At the DFT-PBEsol level, Ti on the Hf site in Co1 Hf2 Ni1 (space group P4/mmm, No. 123) (1/16 substitution) shows a near-Fermi-level density of states (DOS, window half-width ≈ 0.4 eV) of 0.974 states/eV per atom.

At the DFT-r2SCAN level, Zr2WMoC4 (space group P2/m) shows a lattice parameter a of 5.521 Å, a lattice constant b of 3.187 Å and a c-axis length of 5.541 Å.

According to DFT-r2SCAN, ZnIn2GeN4 (space group I-42m) has a mean atomic volume of 13.4 A^3/atom.

At the DFT-PBEsol level, Np2 Se5 (space group P42/nmc, No. 137) (remark: doubtful: the k-mesh, or the interpolation on it, may be too coarse) shows a net magnetic moment μ of 0.90 μB per atom.

According to PET-OMat-S+D3(BJ) (machine-learned potential), Au on the S site (site 1 of 3) in hafnium trisulfide (space group P21/m, No. 11) (1/24 substitution) has a ΔE_sub of 1.40 eV.

At the DFT-r2SCAN level, Co3 Sc4 Zn1 (space group P4/mmm, No. 123) shows a near-Fermi-level density of states (DOS, window half-width ≈ 0.4 eV) of 0.507 states/eV per atom, a near-EF spin polarization of 16.32 % and a maximum spin magnetic moment on a single atom of 1.190 μ_B.

At the DFT-HSE06 level, Se on the B site in B1 Pt2 (space group P63/mmc, No. 194) (1/8 substitution) shows a near-Fermi-level density of states (DOS, window half-width ≈ 0.4 eV) of 0.317 states/eV per atom.

According to DFT-PBEsol, Pb3 Se2 Te1(11-20) surface (space group P-3m1, No. 164) (6.6 Å slab) has a work function φ of 4.37 eV.

According to vdW-DF-C09, Al1 V1 W1(11-20) surface (space group P3m1, No. 156) (4.3 Å slab) (remark: doubtful: it includes the strain energy of another functional's geometry) has a surface energy per unit area of 2.98 J/m^2.

At the DFT-PBEsol level, Co2 Cu5 Pt1 (space group Cmmm, No. 65) shows a near-Fermi-level density of states (DOS, window half-width ≈ 0.4 eV) of 0.917 states/eV per atom, a near-EF spin polarization of -64.22 % and a maximum spin magnetic moment on a single atom of 1.628 μ_B.

At the HISS level, the (010) surface of TiCu3O4 (space group Cm) (4.4 Å film) shows a work function φ of 5.80 eV.

At the DFT-HSE06 level, As on the O site in alpha-bismuth ferrite (1/18 substitution) (remark: doubtful: the moment doesn't fit the electron count, so bands are partly filled on this k-mesh) shows a theoretical max. energy gap near EF of 0.766 eV, a theoretical gap between the highest occupied and lowest unoccupied levels of 0.000 eV, a net spin magnetisation per cell of 0.500 μ_B and a maximum spin magnetic moment on a single atom of 4.114 μ_B.

At the DFT-HSE06 level, iridium diboride(001) surface (space group Pmmn, No. 59) (8.0 Å slab) (remark: doubtful: it includes the strain energy of another functional's geometry) shows a surface energy per unit area of 2.61 J/m^2.

At the optB88-vdW level, Ir1 P1 Zr2 (space group P-1, No. 2) shows a near-Fermi-level density of states (DOS, window half-width ≈ 0.4 eV) of 0.700 states/eV per atom.

At the DFT-HSE06 level, the neutral C self-interstitial in magnesium carbonate (space group P321, No. 150) (45-atom supercell, referenced to the pure elements) (remark: doubtful: it includes the strain energy of another functional's geometry) shows a formation enthalpy of 5.28 eV.

According to r²SCAN+rVV10, a neutral Co-on-Se antisite defect in shandite Co3Sn2Se2 (28-atom host supercell) (remark: doubtful) has a net spin magnetisation per cell of 17.03 μ_B.

At the DFT-PBEsol level, the (11-20) surface of CsNa5Bi2 (space group P3m1) (13.6 Å film) shows a mean nearest-neighbor separation of 3.215 Å, a distance between the top and bottom atomic planes of the slab of 12.22 Å and a shortest interatomic contact of 3.038 Å.

At the rev-vdW-DF2 level, a neutral Ti-on-Sn antisite defect in Al1 C2 Sn1 Ti4 (space group P-6m2, No. 187) (32-atom host supercell) shows a near-Fermi-level density of states (DOS, window half-width ≈ 0.4 eV) of 0.572 states/eV per atom.

At the DFT-HSE06 level, O on the N site (next to 3 Hf and 3 V) in Hf2 N4 Ti1 V1 (space group R-3m, No. 166) (25% O-doped) shows a near-Fermi-level density of states (DOS, window half-width ≈ 0.4 eV) of 0.202 states/eV per atom, a near-EF spin polarization of -19.22 %, a net spin magnetisation per cell of 2.667 μ_B and a maximum spin magnetic moment on a single atom of 2.196 μ_B.

According to DFT (LDA), Cd3 Pb1 Se2 Te2(010) surface (space group Amm2, No. 38) (15.1 Å slab) has an E_vac − E_CBM of 4.07 eV.

According to DFT-HSE06, a neutral missing Al atom (site 1 of 2) in Al2 Ga1 In1 N4 (space group P-42c, No. 112) (32-atom supercell, referenced to the pure elements) (remark: doubtful: it includes the strain energy of another functional's geometry) has a formation enthalpy of 9.63 eV.

At the SOGGA level, Au on the Al site in manganese aluminum (space group P4/mmm, No. 123) (1/16 substitution) shows a near-Fermi-level density of states (DOS, window half-width ≈ 0.4 eV) of 0.608 states/eV per atom, a near-EF spin polarization of -37.61 %, a net spin magnetisation per cell of 37.32 μ_B and a maximum spin magnetic moment on a single atom of 2.363 μ_B.

According to DFT-r2SCAN, C2 F1 Sc4(11-20) surface (space group R-3m, No. 166) (4.9 Å slab) has a near-Fermi-level density of states (DOS, window half-width ≈ 0.2 eV) of 0.641 states/eV per atom.

According to DFT-r2SCAN, a neutral In-on-Ti antisite defect in C1 Hf2 In2 Ti4 (space group I4/mmm, No. 139) (36-atom supercell, referenced to the pure elements) has a formation enthalpy of 1.07 eV.

At the DFT-HSE06 level, As1 N1 O1 (space group Cc, No. 9) shows a conduction-band effective mass of 0.50 m0.

According to DFT-HSE06, Hf on the Sn site in Ruddlesden–Popper Ba3Sn2O7 (1/4 substitution) has a theoretical max. energy gap near EF of 4.400 eV and a theoretical gap between the highest occupied and lowest unoccupied levels of 4.400 eV.

At the DFT-HSE06 level, Ca1 Ni2 O6 Ru1 (space group R3, No. 146) shows a maximum spin magnetic moment on a single atom of 1.829 μ_B.

At the r²SCAN+rVV10 level, the neutral N self-interstitial in Hf1 N6 V2 Zr3 (space group P-1, No. 2) (24-atom supercell, referenced to the pure elements) (remark: doubtful: it includes the strain energy of another functional's geometry) shows a formation enthalpy of 3.37 eV.

At the r²SCAN+D3(BJ) level, a neutral missing F atom (site 2 of 3) in F6 In1 Pt1 (space group P-1, No. 2) (32-atom host supercell) (remark: doubtful: the average over energy may be far from the value at the Fermi level itself, and can even change the other way) shows a near-Fermi-level density of states (DOS, window half-width ≈ 0.4 eV) of 0.193 states/eV per atom.

At the PET-OMat-S (machine-learned potential) level, a neutral missing N atom in Fe7 Ga1 N2 (space group Fm-3m, No. 225) (40-atom supercell, referenced to the pure elements) shows a formation enthalpy of 1.08 eV.

At the DFT-r2SCAN level, C1 S3 Sc4 (space group Cmmm, No. 65) shows a bulk modulus K of 115 GPa.

According to r²SCAN+SOC, Zr on the Pt site in MnP-type platinum silicide (12.5% Zr-doped) has a near-Fermi-level density of states (DOS, window half-width ≈ 0.4 eV) of 0.358 states/eV per atom.